Calculated properties

La3AsOS2 [C2/m, No. 12]; MACE-MPA-0+D3(BJ) (machine-learned potential); heat of formation: -2.36 eV atom⁻¹
TiTa3Nb2Ru6 [P4mm]; GGA-PBEsol; heat of formation: -0.34 eV atom⁻¹
C4H9NO2Te [P-1, No. 2]; r2SCAN+D3(BJ)-ATM; heat of formation: -0.37 eV atom⁻¹
GeSn2S4Se2 [C2/m, No. 12]; r2SCAN+D3(BJ); heat of formation: -0.44 eV atom⁻¹
ordered WTe0.25S1.75 [R3m, No. 160]; MS1 (remark: doubtful: it includes the strain energy of another functional's geometry); heat of formation: -0.65 eV atom⁻¹
PuSb [P63/mmc, No. 194]; GGA-PBEsol (remark: doubtful); heat of formation: -0.60 eV atom⁻¹ [measured: PuSb (Fm-3m): formation enthalpy = -150 kJ/mol (298 K)]
WCoRu3 [Cm, No. 8]; PET-OMat-S (machine-learned potential); heat of formation: 0.07 eV atom⁻¹
Ag2SrSnSe4 [I-42m, No. 121]; PET-MAD-S 1.6 (machine-learned potential); heat of formation: -0.81 eV atom⁻¹
La4Pb2O [I4/mmm, No. 139]; r²SCAN; heat of formation: -1.44 eV atom⁻¹
ZnMg2S3 [P3m1, No. 156]; RPA@r2SCAN; heat of formation: -1.54 eV atom⁻¹
Fe4PtMn4 [I4/mmm, No. 139]; r²SCAN; heat of formation: 0.00 eV atom⁻¹
MnFe2Pt2Co5 [P4mm, No. 99]; GGA-PBEsol; heat of formation: 0.01 eV atom⁻¹
CaYAg2Ga4 [Amm2, No. 38]; MS0 (remark: doubtful: it includes the strain energy of another functional's geometry); heat of formation: -0.53 eV atom⁻¹
ordered Zr1.5Ti1.5Ga [P-6m2, No. 187]; MACE-MPA-0 (machine-learned potential); heat of formation: -0.28 eV atom⁻¹
C8H9NO [P-1, No. 2]; LDA (remark: doubtful: it includes the strain energy of another functional's geometry); heat of formation: -0.24 eV atom⁻¹
Li2SnGeS4 [Cm]; SCAN+rVV10 (remark: doubtful: it includes the strain energy of another functional's geometry); heat of formation: -0.92 eV atom⁻¹
BaLi2GeS4 [I-42m, No. 121]; PET-OMAD-S (machine-learned potential); heat of formation: -1.29 eV atom⁻¹
Ca2CoZn2 [Immm, No. 71]; GGA-PBEsol; heat of formation: -0.07 eV atom⁻¹
K2N2F [C2/m]; LDA (remark: doubtful: it includes the strain energy of another functional's geometry); heat of formation: -1.34 eV atom⁻¹
SnSSe [Pmc21]; r²SCAN (remark: doubtful: it includes the strain energy of another functional's geometry); heat of formation: -0.47 eV atom⁻¹
PbZn5Se2Te4 [P3m1, No. 156]; GGA-PBEsol; heat of formation: -0.39 eV atom⁻¹
Ni2Ru3 [Immm]; GGA-PBEsol; heat of formation: 0.13 eV atom⁻¹
GdCuOSe [P4/nmm, No. 129]; GGA-PBEsol; heat of formation: -2.01 eV atom⁻¹
KNaMnH6 [P4/nmm]; AM05 (remark: doubtful: it includes the strain energy of another functional's geometry); heat of formation: -0.09 eV atom⁻¹
RuRh2Ga3 [P4/mmm, No. 123]; MACE-MPA-0 (machine-learned potential); heat of formation: -0.60 eV atom⁻¹
ZrHfSnS6 [P3m1, No. 156]; r2SCAN+rVV10; heat of formation: -1.44 eV atom⁻¹
Fe4TiSi3 [P4/mmm, No. 123]; r²SCAN; heat of formation: -0.42 eV atom⁻¹
Ga2Al4P5As [Cm]; GGA-PBEsol; heat of formation: -0.49 eV atom⁻¹
AgLi2LaBi2 [P-3m1]; optB88-vdW; heat of formation: -0.61 eV atom⁻¹
RuRh [Pmma, No. 51]; PET-OMat-S (machine-learned potential); heat of formation: 0.03 eV atom⁻¹
ZrRuCoIn [F-43m]; GGA-PBEsol; heat of formation: -0.34 eV atom⁻¹
Ru4NiPt3Al8 [I4/mmm, No. 139]; GGA-PBEsol; heat of formation: -0.88 eV atom⁻¹